Computed values

SrLaGa3 in Cmcm | DFT-r2SCAN | resistivity times mean free path along worst axis: 130 ×10⁻¹⁶ Ω m²
Ba8Se3S4 in C2/m | r²SCAN+rVV10 | resistivity times mean free path along worst axis: 56.1 ×10⁻¹⁶ Ω m² | spin polarisation of current: -5 %
Ti6Co5Ir in Immm | DFT-r2SCAN | resistivity times mean free path along worst axis: 15.9 ×10⁻¹⁶ Ω m² | spin polarisation of current: 30 %
La2Co3PtAs4 in P-4m2 | DFT-r2SCAN | resistivity times mean free path along worst axis: 39.3 ×10⁻¹⁶ Ω m²
Ce3NdPm2N6 in C2/m | DFT-r2SCAN | resistivity times mean free path along worst axis: 39.1 ×10⁻¹⁶ Ω m²
ScZrNiRu in Pmmm | DFT-r2SCAN | resistivity times mean free path along worst axis: 11.5 ×10⁻¹⁶ Ω m²
LaRh2Pd3 in Cmmm | DFT-r2SCAN | resistivity times mean free path along worst axis: 14.5 ×10⁻¹⁶ Ω m²
LaGaSi2 in P-3m1 | DFT-r2SCAN | resistivity times mean free path along worst axis: 53.9 ×10⁻¹⁶ Ω m²
Nb6C3N in R3 | DFT-r2SCAN | resistivity times mean free path along worst axis: 17.6 ×10⁻¹⁶ Ω m²
SrIrPtGa2 in P4/nmm | DFT-r2SCAN | resistivity times mean free path along worst axis: 24.7 ×10⁻¹⁶ Ω m²
Ba2BiSbTe5 in Cmc21 | r²SCAN+rVV10 | resistivity times mean free path along worst axis: 563 ×10⁻¹⁶ Ω m²
CaAu6In in Amm2 | DFT-r2SCAN | resistivity times mean free path along worst axis: 15.6 ×10⁻¹⁶ Ω m²